Calculated properties

## F at the Σ9 (221)[1$\bar{1}$0] symmetric tilt grain boundary in fcc Cu, substituting for Cu, 1.3 solute atoms per nm²
DFT-r2SCAN results
minimum F-Cu distance: 2.03 Å
net Bader charge of the F solute atom: -0.76 e
change in grain boundary normal expansion with respect to the clean boundary: 0.00 Å

## diamond cubic silicon, titanium on a lattice site (Ti$_{Si}$)
DD-RSH-CAM results
nearest-neighbor Ti-Si distance (charge state 0): 2.45 Å
off-centre displacement of the Ti atom at charge 0: 0.22 Å

## zincblende Al$_{0.67}$Sc$_{0.33}$N with 2.08% of the cations replaced by Ti and 2.08% of the anions by C, stress-free, one quasi-random Al31Sc16TiCN47 cell
r2SCAN+rVV10 results
remark: not checked against measurements
relative energy (wurtzite phase = 0): 107.8 meV per formula unit

## Si dangling bond (backed by three O) with B in place of the Si near the interface of SiO2 on Si(001), 3.1 Å into the amorphous SiO2 from interface 1
HISS results
remark: one site in one model; not checked against measurements
passivation reaction energy (negative if exothermic) exchanging atoms with α-rhombohedral B and Si (Fermi level at mid-gap of Si): -1.23 eV

## the gas-phase reaction AlH2(tBu) → AlH2 + tBu
ωB97M(2)//PBE0-D3(BJ) results
remark: not checked against measurements
bond dissociation energy at 298 K (as an enthalpy): 293.2 kJ mol⁻¹

## reactant complex of the gas-phase protolysis Pt(acac)2 + HCl → Pt(acac)Cl + Hacac, singlet; Hacac: acetylacetone (enol), acac: acetylacetonate
PBE0-D3(BJ)//ωB97X-D3(BJ) results
remark: not checked against measurements
enthalpy relative to the separated reactants at 298 K: -31.0 kJ mol⁻¹

## polar orthorhombic (Pca21) HfO2 with Y on 6.25% of the cation sites and compensating vacancies on 1.56% of the O sites, (111) film at +2% biaxial strain, one quasi-random Hf30Y2O63 cell, single domain, axis 1 the long one and 3 along the polarization as counted from fluorite
DFT (LDA) results
remark: not checked against measurements
piezoelectric constant e$_{33}$: -1.24 C/m2
piezoelectric constant e$_{31}$: -1.58 C/m2
piezoelectric constant e$_{32}$: -1.44 C/m2
piezoelectric constant e$_{15}$: -0.21 C/m2
piezoelectric constant e$_{24}$: 0.74 C/m2

## CH3C(CH3)NH adsorbed on Si-terminated Mo3Si(110)
rev-vdW-DF2 results
nearest-neighbour C_ads–Mo_surf distance: 2.28 Å
nearest-neighbour N_ads–Si_surf distance: 1.81 Å
nearest-neighbour N_ads–Mo_surf distance: 2.27 Å
intra-adsorbate C–C bond length: 1.52 Å
d_C–N of the adsorbed species: 1.43 Å

## diamond-cubic germanium, titanium on a lattice site (Ti$_{Ge}$), net spin 1 μB at charge -1 and 2 μB at charge -2, in a metastable form at charge -1
DD-r2SCAN results
remark: it has rearranged away from the named sites; a lower state was found; one charge would lose its carrier to a band; this level is far from its measurements
generalised configuration coordinate offset ΔQ between the -1 and -2 charge states: 1.96 amu^½ Å
max. atomic displacement, -1/-2: 0.09 Å

## In-Ga-O in the amorphous phase (In:Ga at. ratio 1:1), O vacancy (charge +1; the missing O was bonded to 3 Ga; nearest metals Ga at 1.9 Å, Ga at 2.1 Å, Ga at 2.3 Å, Ga at 3.3 Å and In at 3.4 Å)
HSE06 on r2SCAN geometries results
remark: not checked against measurements; a learned potential made the glass; the structure isn't a minimum in HSE06; it may ionize in a larger cell; this form is never the stable one in HSE06
rms width of the whole ESR spectrum from In, Ga and H hyperfine coupling: 70.5 mT
standard deviation of the complete electron paramagnetic resonance line shape from hyperfine coupling to all indium, gallium and hydrogen nuclei but the single largest contributor: 22.6 mT
spin PR (fraction of the ~180-atom supercell): 0.039

## atomic argon (one atom) on free-standing pristine ML 1H-MoS$_2$
r2SCAN+rVV10 results
zero-point vibrational energy (ZPVE) correction at the penetration transition state, referenced to the free gas: 0.060 eV

## m-HfO$_2$ ($\bar{1}$11) slab in vacuum (P21/c, 2 cation layers), bare
r2SCAN+rVV10 results
remark: not checked against measurements
cation layer 1 effective coordination number (layers numbered from the surface, mean of top and bottom): 5.9

## amorphous Al$_2$O$_3$ with 7.2 OH/nm², reaction O-H* + MoCp2H2 → O-MoH2(C5H5)* + CpH (MoCp2H2 = bis(cyclopentadienyl)dihydridomolybdenum) at a full inhibitor layer of acetic acid (bound by AcOH + OH* → C2H3O2* + H2O; 5.4 per nm²), 1.11 nm² cell, gas at 10 Pa
transition-state theory on r2SCAN+rVV10 results
remark: not checked against measurements; one patch of a glass that a learned potential made; the reference layer relaxed to a lower form; the slab has a lower form; with estimated vibrations
log10 of net reaction events per site per second at 150 °C, disregarding competing reactions: -42.9
log10 of net reaction events per site per second at 250 °C, disregarding competing reactions: -34.8
log10 of net reaction events per site per second at 350 °C, disregarding competing reactions: -29.4

## a-InGaZnO (In:Ga:Zn = 1:1:4), O atom (bonded to 1 Ga and 2 Zn at 1.83 to 1.99 Å), defect-free, quenched sample 4
r2SCAN with semicore states results
remark: such values missed their lab check; a learned potential made the glass
¹⁷O quadrupole coupling C_Q (eQV_zz/h): 5.53 MHz

## beta-Ga2O3 [C2/m], As on O's site, on the O site with 4 Ga neighbours at a mean 2.01 Å, net spin 0 μB at charge +5 and 1 μB at charge +4
HISS results
remark: it has rearranged away from the named sites; the same atoms are lower as another defect; one charge is never the lowest (negative U); an unsure charge correction; such values missed their lab check
vertical absorption energy for exciting an electron from the defect at charge +4 to the conduction band: 4.52 eV

## polar orthorhombic (Pca21) HfO2 with Al on 6.25% of the cation sites, Ce on 3.12% of the cation sites and compensating vacancies on 1.56% of the O sites, stress-free, one quasi-random Hf29Al2CeO63 cell
DFT-r2SCAN results
remark: not checked against measurements
lattice parameter a: 5.248 Å
lattice parameter b: 5.025 Å
lattice constant c: 5.048 Å